DFT results

transition-state theory on optB88-vdW//r2SCAN+rVV10 run on methylated amorphous SiO2 (a model of SiOCH), with 2.8 Si-CH3 and 1.4 OH per nm², MoO2Cl2 adsorbed on a full inhibitor layer of bis(dimethylamino)dimethylsilane (bound by SiMe2(NMe2)2 + H* → SiC4H12N* + C2H7N; 0.7 per nm²), 1.45 nm² cell (remark: not checked against measurements; one patch of a glass that a learned potential made; the slab may have a lower form; with estimated vibrations) finished: log10 of the molecular desorption rate constant in s⁻¹ at 250 °C = 11.6, log10 of the molecular desorption rate constant in s⁻¹ at 400 °C = 12.7